## Ag<sub>2</sub>AlFeCl<sub>6</sub>I<sub>2</sub> in P1, triclinic, SL with (m, n) = (1, 1)
DFT-r2SCAN results
volumetric mass density: 3.345 g/cm³
mean NN distance: 2.307 Å
a: 5.839 Å
cell length b: 6.021 Å
lattice constant c: 10.88 Å
average distance from Fe to its 3 nearest neighbors: 2.206 Å

## tantalum disulphide, free-standing 2D crystal, bilayer, one layer rotated by 180°, S directly above Ta
DFT-r2SCAN results
electronic density of states near the Fermi level (within about 0.2 eV): 0.766 states/eV per atom

## PtTe in P6<sub>3</sub>/mmc, hexagonal
SCAN results
formation enthalpy: -0.30 eV per atom

## WFePt<sub>2</sub> in P4/mmm, tetragonal
DFT-HSE06 results
electronic density of states near the Fermi level (within about 0.4 eV): 0.343 states/eV per atom
degree of spin polarisation around E<sub>F</sub>: -14.35 %
largest atomic spin magnetic moment: 3.440 Bohr magnetons

## yttrium disulfide in Immm, orthorhombic
WC results
remark: doubtful: it includes the strain energy of another functional's geometry
formation enthalpy: -1.96 eV per atom

## PdPtAuZn in P4/mmm, 1 + 1 superlattice
v2-sregTM results
theoretical band-gap energy: 0.00 eV

## Hf<sub>2</sub>Zr<sub>2</sub>C<sub>2</sub>SeS in P-6m2, hexagonal, SL with (m, n) = (3, 3)
PET-OMAD-S (machine-learned potential) results
formation enthalpy: -1.39 eV per atom

## V2SnSb in Pmmm, 1 + 1 superlattice
SevenNet-l3i5 (machine-learned potential) results
volume: 19.6 Å³/atom

## Sc<sub>3</sub>Sb<sub>2</sub>Te in P-3m1, trigonal
DFT-r2SCAN results
volume: 25.5 Å³/atom

## YErPd<sub>2</sub>As<sub>2</sub>P<sub>2</sub> in P4mm, tetragonal, SL with (m, n) = (1, 1)
PBEsol+U results
volume: 17.9 Å³/atom

## Li<sub>2</sub>TaNbO<sub>4</sub> in P-3m1, trigonal, SL with (m, n) = (2, 2)
DFT-PBEsol results
volume: 9.4 Å³/atom

## LiTlBr<sub>4</sub> in C2/m, monoclinic
rev-vdW-DF2 results
formation enthalpy: -1.07 eV per atom

## Nb<sub>2</sub>Ti<sub>2</sub>MoWCo<sub>2</sub> in P4mm, tetragonal, SL with (m, n) = (1, 1)
DFT-PBEsol results
electronic density of states near the Fermi level (within about 0.4 eV): 0.906 states/eV per atom

## ErHCl, free-standing 2D crystal
MS1 results
magnetization M: 0.92 μB/atom

## Ti<sub>2</sub>SiGe in P2<sub>1</sub>/c, monoclinic, SL with (m, n) = (2, 2)
MACE-MPA-0 (machine-learned potential) results
formation enthalpy: -0.67 eV per atom

## Sr<sub>3</sub>Ca<sub>3</sub>Zn<sub>2</sub> in Pmmm, orthorhombic, SL with (m, n) = (1, 1)
DFT (LDA) results
electronic density of states near the Fermi level (within about 0.4 eV): 0.887 states/eV per atom